Formula	Space group	Theory	net magnetization [μB per atom]
K2NaHgF6	P21/c	DFT (r2SCAN)	0.10
Cs2CoNpO6	I4/mmm	r²SCAN+U	0.00
NaCePu2Se4	P2/m	r²SCAN+rVV10	0.00
C11H12CoN2O4	P-1	r²SCAN+rVV10	0.00
Y8AgIn3	P63mc	DFT (r2SCAN)	0.00
CeFe4Sb12 skutterudite	-	DFT (r2SCAN)	0.00
TlBaUS4	I4mm	r²SCAN+rVV10	0.00
Li2CdMnF6	R3	r²SCAN+U	0.50
Ag2MnSiSe4	Pmn21	r²SCAN+rVV10	0.00
CaYb(CN2)Cl2	Cm	DFT (r2SCAN)	0.00
LaFeNiAs2	I-4m2	DFT (r2SCAN)	0.00
ScVCl6	C2/c	r²SCAN+U+rVV10	0.00
antiperovskite Mn3ZnN	Pm-3m	DFT (r2SCAN)	0.00
Li6Ce2UN6	P-31m	DFT (r2SCAN)	0.00
VWSn	I4/mmm	DFT (r2SCAN)	0.26
Ba2Mg3Ag2	C2/m	DFT (r2SCAN)	0.05